Computed values

tetragonal Pt$_5$PbSn in P4/mmm was studied in r²SCAN, where its E$_f$ equals -0.22 eV/atom.